Computed values

* rhombohedral Cd1 Mg3 Pd6 Si2 (R3m, No. 160): PBEsol (remark: doubtful: the cell and its end members may not have kept one structure) mixing energy relative to Mg$_2$Pd$_3$Si and Cd$_2$Pd$_3$Si in the R$\bar{3}$m structure -6.461 meV per atom
* MgCdGe2P4 (I-4): r2SCAN+rVV10 mean atomic volume 22.0 Å³/atom
* monoclinic calcium titanium silicate (C2/c, No. 15): HSE06 cell parameter a 6.596 angstrom, cell length b 8.680 angstrom, c lattice constant 7.043 angstrom, crystallographic density D$_x$ 3.535 g/cm^3, average nearest-neighbor distance 1.767 angstrom, interaxial angle β in the conventional cell 114.0 °; vs measured: density = 3.5 g/cm³ (titanite)
* C15 TiCr$_2$: PET-OMat-S (machine-learned potential) lowest q = 0 optical phonon frequency ν$_{opt}$ (minus sign if imaginary) 230.6 1/cm
* trigonal C6 Hf1 Nb3 Si2 (P3m1, No. 156): PBEsol (remark: without LO-TO splitting) top zone-centre optical mode 717 1/cm
* trigonal Cu3 K1 Se2 (P$\bar{3}$m1, No. 164), constrained to the RbCu$_3$Se$_2$ lattice: GW (G0W0 from r2SCAN) calculated electronic band gap 1.84 eV
* hexagonal Al2 Ge1 (P6$_3$/mmc, No. 194): r2SCAN+D3(BJ) calculated electronic band gap 0.00 eV
* InGaZnO4 (R3m): PBEsol (remark: doubtful) static relative permittivity 11.5
* rhombohedral Cs1 H2 Pd1 Rb1 (R3m, No. 160): N12 E$_{form}$ -0.11 eV/atom
* orthorhombic Al2 B1 Ga2 N5 (Imm2, No. 44): TASK CBM effective mass 0.41 m0
* cubic Al1 Mo6 Si1 (Pm$\bar{3}$, No. 200): TM mean atomic volume 14.8 Å³/atom
* tetragonal Cu3 Pt2 Rh1 (P4/mmm, No. 123): LDA calculated electronic band gap 0.00 eV
* monoclinic Mo4 S7 Se1 (Cm, No. 8): rev-vdW-DF2 (remark: doubtful: it includes the strain energy of another functional's geometry) E$_{form}$ -1.00 eV/atom
* orthorhombic Ga2 Hf2 V1 Zn2 Zr1 (C222, No. 21): r²SCAN average distance between V and its 12 nearest neighbours 2.850 angstrom
* CsSrCO3F (P-6m2), +1.5% biaxial strain in the (11-20) plane, other dimensions held: PBEsol (remark: without LO-TO splitting) top zone-centre optical mode 1429 1/cm
* rhombohedral Ag1 Cu1 F6 (R$\bar{3}$, No. 148), +1.2% isotropic strain within the (11$\bar{2}$0) plane: r²SCAN net magnetic moment μ 0.00 μB per atom